DFT results

According to HSE06 hybrid DFT, CuIn3Sb2Te2 (space group Cmm2) has a theoretical bandgap energy of 0.57 eV.